Q: What does DD-PBE0 on HSE06 geometries give for Nᵢ in BN (F4̄3m, cubic) (charge +1, spin 1, about D2d symmetry, nucleus: B with 4 N at 1.55 to 1.59 Å, 2.87 Å from the atom with the most spin, mean of 8 alike)?
A: The isotropic ¹¹B hyperfine coupling a is 0.09 MHz, the axial ¹¹B hyperfine coupling b (A∥ = a + 2b) is 0.75 MHz, the quadrupole coupling eQVzz/h of ¹¹B is -0.28 MHz and the net spin on the atom (in its Voronoi cell) is 0.000 electrons.

Q: What does PBEsol on HSE06 geometries give for the F_O–B_Si complex in alpha-quartz SiO₂ (P3₂21, trigonal) (charge -1, spin 1/2, about C1 symmetry, nucleus: B with 3 O at 1.43 to 1.44 Å and 1 F at 1.48 Å, part of the defect, 3.45 Å from the atom with the most spin) (remark: this charge is never the stable one)?
A: The isotropic ¹¹B hyperfine coupling a is 5.72 MHz, the axial ¹¹B hyperfine coupling b (A∥ = a + 2b) is 1.50 MHz, the quadrupole coupling eQVzz/h of ¹¹B is 1.19 MHz and the net spin on the atom (in its Voronoi cell) is 0.006 electrons.

Task: estimate the DD-PBE0 on HSE06 geometries result for B on C's site next to B on Si's site in 4H-SiC (P63mc) (4H polytype, charge -1, spin 1/2, on the hexagonal site of Si and the quasi-cubic site of C, about Cs symmetry, nucleus: B with 3 Si at 1.93 to 1.94 Å and 1 B at 2.05 Å, part of the defect and with the most spin).
Answer: isotropic ¹¹B hyperfine coupling a 48.8 MHz, axial ¹¹B hyperfine coupling b (A∥ = a + 2b) 24.2 MHz, quadrupole coupling eQVzz/h of ¹¹B 2.38 MHz and net spin on the atom (in its Voronoi cell) 0.356 electrons

Task: estimate the HSE result for the Mnᵢ–B_Si complex in Si-I (charge 0, spin 2, about Cs symmetry, nucleus: B with 4 Si at 2.08 to 2.15 Å and 1 Mn at 2.25 Å, part of the defect, 2.25 Å from the atom with the most spin) (remark: in a test radical the isotropic part was over 25% off the all-electron value).
Answer: isotropic ¹¹B hyperfine coupling a -5.87 MHz and axial ¹¹B hyperfine coupling b (A∥ = a + 2b) 0.98 MHz